compound	space group	functional	result
YTe2S	Cmcm, orthorhombic	r2SCAN+rVV10	yttrium 4d occupation number per atom 1.8; tellurium 5s occupation number per atom 1.9; band center ε_5s − E_F of occupied Te states -11.62 eV; tellurium 5p occupation number per atom 4.1; band center ε_5p − E_F of occupied Te states -3.50 eV; sulfur 3p occupation number per atom 4.8
barium americium sulfide BaAm2S4	Pnma, orthorhombic	r2SCAN+rVV10	barium 5p occupation number per atom 6.0; band center ε_5p − E_F of occupied Ba states -12.77 eV; americium 6d occupation number per atom 2.0; americium 5f occupation number per atom 6.4; band center ε_5f − E_F of occupied Am states -0.83 eV; sulfur 3p occupation number per atom 4.7
TiRhIrAl	F-43m	r2SCAN	aluminum 3p occupation number per atom 2.3; band center ε_3p − E_F of occupied Al states -4.55 eV
C6H20N4Si	P-1, triclinic	r2SCAN+rVV10	nitrogen 2p occupation number per atom 3.6; occupied N 2p band center relative to the valence band maximum -4.24 eV; hydrogen 1s occupation number per atom 0.6; occupied H 1s band center relative to the valence band maximum -5.49 eV; silicon 3p occupation number per atom 1.4; occupied Si 3p band center relative to the valence band maximum -4.13 eV
YbNi5	P6/mmm	r2SCAN	ytterbium 5d occupation number per atom 2.4; band center ε_5d − E_F of occupied Yb states -3.17 eV; ytterbium 4f occupation number per atom 13.5; band center ε_4f − E_F of occupied Yb states -0.73 eV; nickel 3d occupation number per atom 8.8; band center ε_3d − E_F of occupied Ni states -2.01 eV
intermetallic LaPtGa2Al	Imm2, orthorhombic	r2SCAN	lanthanum 5d occupation number per atom 2.1; band center ε_5d − E_F of occupied La states -2.36 eV; lanthanum 4f occupation number per atom 0.2; band center ε_4f − E_F of occupied La states -1.65 eV; platinum 5d occupation number per atom 9.0; band center ε_5d − E_F of occupied Pt states -3.74 eV
intermetallic Hf6TiIn	P4/mmm, tetragonal	r2SCAN	hafnium 5d occupation number per atom 3.1; band center ε_5d − E_F of occupied Hf states -1.55 eV; titanium 3d occupation number per atom 2.7; band center ε_3d − E_F of occupied Ti states -1.24 eV; indium 5s occupation number per atom 1.1; band center ε_5s − E_F of occupied In states -6.45 eV
CoTi3S6	P-31c	r2SCAN	cobalt 3d occupation number per atom 7.7; band center ε_3d − E_F of occupied Co states -2.12 eV; titanium 3d occupation number per atom 2.7; band center ε_3d − E_F of occupied Ti states -3.51 eV; sulfur 3p occupation number per atom 4.6; band center ε_3p − E_F of occupied S states -4.02 eV
BaLaCo4P4	P4/mmm	r2SCAN	barium 5p occupation number per atom 6.0; band center ε_5p − E_F of occupied Ba states -13.86 eV; lanthanum 5d occupation number per atom 2.2; lanthanum 4f occupation number per atom 0.2; band center ε_4f − E_F of occupied La states -2.01 eV; cobalt 3d occupation number per atom 8.0
Pd2Cu3Ga8	Cmmm	r2SCAN	palladium 4d occupation number per atom 9.2; band center ε_4d − E_F of occupied Pd states -4.06 eV; copper 3d occupation number per atom 9.7; band center ε_3d − E_F of occupied Cu states -3.82 eV; gallium 4s occupation number per atom 1.1; band center ε_4s − E_F of occupied Ga states -6.74 eV
thulium nickel phosphide TmNiP	P6_3/mmc, hexagonal	r2SCAN	thulium 5d occupation number per atom 2.2; nickel 3d occupation number per atom 8.9; band center ε_3d − E_F of occupied Ni states -2.16 eV; phosphorus 3p occupation number per atom 3.9; band center ε_3p − E_F of occupied P states -4.09 eV
intermetallic La9Ru2Ir4	P-3c1, trigonal	r2SCAN	lanthanum 5d occupation number per atom 2.1; band center ε_5d − E_F of occupied La states -2.12 eV; lanthanum 4f occupation number per atom 0.2; band center ε_4f − E_F of occupied La states -1.89 eV; ruthenium 4d occupation number per atom 7.5; band center ε_4d − E_F of occupied Ru states -1.68 eV